Computed values

[SevenNet-l3i5+D3(BJ) (machine-learned potential)] H1 Ho1 O1(110) surface [F-43m], 9.2 Å thick: surface energy γ = 1.21 J/m^2
[PBEsol+D3] tysonite-type BiF3(0001) surface, 7.2 Å thick (remark: doubtful: it includes the strain energy of another functional's geometry): surface energy γ = 0.50 J/m^2
[PET-OMAD-S (machine-learned potential)] Mg2Y3In [P4/mmm], (110) surface, 8.0 Å film: surface energy γ = 0.93 J/m^2
[DFT-HSE06] Ge2 Ni2 Tb1(100) surface [I4/mmm], 4.0 Å thick (remark: doubtful: it includes the strain energy of another functional's geometry): surface energy γ = 0.92 J/m^2
[DFT-r2SCAN] Ir3 Mg2 Zr1(010) surface [Cmmm], 6.7 Å thick: surface energy γ = 2.28 J/m^2
[DFT-HSE06] CsIBr2 [R-3m], (10-10) surface, 7.4 Å film: surface energy γ = 0.07 J/m^2
[optB88-vdW] Ir1 Ti1 Zn2(110) surface [F-43m], 10.8 Å thick (remark: doubtful: it includes the strain energy of another functional's geometry): surface energy γ = 1.66 J/m^2
[DFT-HSE06] Mo5 W4 Zr1(110) surface [P4/mmm], 6.7 Å thick (remark: doubtful: it includes the strain energy of another functional's geometry): surface energy γ = 3.30 J/m^2
[PET-OMat-S+D3(BJ) (machine-learned potential)] MgZnO2 [Pmc21], (010) surface, 16.8 Å film: surface energy γ = 1.53 J/m^2
[DFT-HSE06] Bi1 Cu1 Sr1(11-20) surface [P6_3/mmc], 4.6 Å thick (remark: doubtful: it includes the strain energy of another functional's geometry): surface energy γ = 0.64 J/m^2
[vdW-DF2] Mg4La2PtAg [Amm2], (110) surface, 9.7 Å film (remark: doubtful: it includes the strain energy of another functional's geometry): surface energy γ = 1.05 J/m^2
[DFT-r2SCAN] Ni1 Sb1 Sn1(100) surface [Pmn2_1], 10.3 Å thick: surface energy γ = 0.96 J/m^2
[DFT-PBEsol] Co6 Fe5 Si1(001) surface [Immm], 17.7 Å thick: surface energy γ = 2.70 J/m^2
[DFT-HSE06] Ge1 Y1(001) surface [I4_1/amd], 21.3 Å thick (remark: doubtful: it includes the strain energy of another functional's geometry): surface energy γ = 0.98 J/m^2
[DFT-HSE06] Nb3 Pd1(010) surface [Cmmm], 8.7 Å thick (remark: doubtful: it includes the strain energy of another functional's geometry): surface energy γ = 2.28 J/m^2
[DFT (LDA)] P1 Ru1 Sb1(110) surface [Pmn2_1], 10.6 Å thick (remark: doubtful: it includes the strain energy of another functional's geometry): surface energy γ = 1.39 J/m^2
[DFT-r2SCAN] Cr2AlC [R3m], (11-20) surface, 4.2 Å film (remark: doubtful): surface energy γ = 2.45 J/m^2
[DFT-HSE06] Zr3TiN4 [I4/mmm], (100) surface, 11.2 Å film (remark: doubtful: it includes the strain energy of another functional's geometry): surface energy γ = 1.46 J/m^2
[DFT-PBEsol] SmCuSi [P63/mmc], (11-20) surface, 4.1 Å film: surface energy γ = 1.40 J/m^2
[DFT-r2SCAN] Co1 Ni2 Sr1(11-20) surface [R-3m], 8.0 Å thick: surface energy γ = 1.38 J/m^2
[DFT-HSE06] BeZnTe2 [Cm], (010) surface, 8.2 Å film: surface energy γ = 0.32 J/m^2
[DFT-r2SCAN] Ca1 Mg3 Zn1(010) surface [P2_1/m], 6.4 Å thick: surface energy γ = 0.77 J/m^2
[HSEsol] Cd1 O6 Te1 Ti1(11-20) surface [P312], 5.2 Å thick (remark: doubtful: it includes the strain energy of another functional's geometry): surface energy γ = 1.17 J/m^2
[HSEsol] Mo1 Ru2(0001) surface [P6_3/mmc], 6.5 Å thick (remark: doubtful: it includes the strain energy of another functional's geometry): surface energy γ = 2.45 J/m^2
[DFT-r2SCAN] Ca2 Cu9 Sr1(100) surface [C2/m], 12.6 Å thick: surface energy γ = 0.96 J/m^2
[DFT-PBEsol] ZrNb3Al2C2 [P3m1], (11-20) surface, 6.3 Å film: surface energy γ = 2.65 J/m^2
[HSE12s] orthorhombic gersdorffite (NiAsS), (010) face, 11.2 Å thick (remark: doubtful: it includes the strain energy of another functional's geometry): surface energy γ = 0.59 J/m^2
[SevenNet-0 (machine-learned potential)] Mo1 Pd3(100) surface [I4/mmm], 7.7 Å thick: surface energy γ = 1.77 J/m^2
[Stillinger-Weber (force field)] Hg3 Se2 Te1(010) surface [Cc], 20.0 Å thick: surface energy γ = 0.48 J/m^2
[r2SCAN+D4] Cu1 La1 O3(100) surface [P2_1/c], 12.8 Å thick: surface energy γ = 0.81 J/m^2
[r2SCAN+SOC] Au3 In2 Pt1(100) surface [C2/m], 19.0 Å thick (remark: doubtful: it includes the strain energy of another functional's geometry): surface energy γ = 0.98 J/m^2
[DFT-HSE06] Ba2 Cu2 O3(100) surface [C2/m], 6.5 Å thick: surface energy γ = 0.51 J/m^2